First-principles data

Calculations on a (111) slab of Mn6AlGe (manganese aluminum germanide) (space group C2/m) with r2SCAN meta-GGA yield a surface energy per unit area of 1.66 J/m^2.

With r2SCAN meta-GGA, we obtain for the (011) surface of RbYZnTe3 (space group Cmcm) a surface energy per unit area of 0.30 J/m^2.

With r2SCAN+rVV10, we obtain for a (101) slab of AgInSiSe4 (space group I-4) (remark: may be polar) a surface energy per unit area of 0.55 J/m^2.

Calculations on a (10-10) slab of Ba3ZrTi2O9 (barium zirconium titanium oxide) (space group P63/mmc) with r2SCAN meta-GGA yield a surface energy per unit area of 1.28 J/m^2.

Calculations on a (111) slab of BiThTe (bismuth thorium telluride) (space group P4/nmm) with r2SCAN meta-GGA yield a surface energy per unit area of 0.52 J/m^2.

With r2SCAN+rVV10, we obtain for the (011) surface of BaBiSb (space group P21/m) a surface energy per unit area of 0.55 J/m^2.

With r2SCAN meta-GGA, we obtain for the (10-12) surface of Lu2CoAl3 (space group P63/mmc) a surface energy per unit area of 1.65 J/m^2.

Calculations on a (101) slab of (XeF2)8(PF5)(IF5)7 (space group I4) with r2SCAN+rVV10 yield a surface energy per unit area of 0.17 J/m^2.

Calculations on a (211) slab of antiperovskite Ni3CdN (NSP calculation) with r2SCAN meta-GGA yield a surface energy per unit area of 1.74 J/m^2.

Calculations on a (0001) slab of Er5Pt3 intermetallic (space group P63/mcm) with r2SCAN meta-GGA yield a surface energy per unit area of 1.00 J/m^2.

Calculations on a (131) slab of Fe5Ir intermetallic (space group Cmmm) with r2SCAN meta-GGA yield a surface energy per unit area of 2.53 J/m^2.

Calculations on a (011) slab of Y2Ag2Zn intermetallic (space group Immm) with r2SCAN meta-GGA yield a surface energy per unit area of 1.04 J/m^2.

Calculations on the (010) surface of Sc2GaAs (space group Cmcm) with r2SCAN+rVV10 yield a surface energy per unit area of 0.98 J/m^2.

Calculations on the (112) surface of Be2SeS (space group P-4m2) with r2SCAN meta-GGA yield a surface energy per unit area of 0.60 J/m^2.

With r2SCAN+rVV10, we obtain for a (110) slab of NaAlO2 (sodium aluminum oxide) (space group Pna21) (remark: may be polar) a surface energy per unit area of 1.66 J/m^2.

With r2SCAN meta-GGA, we obtain for a (013) slab of Bi3Cu4InW8O32 (space group P-1) (remark: perhaps lowered by a distortion) a surface energy per unit area of 0.45 J/m^2.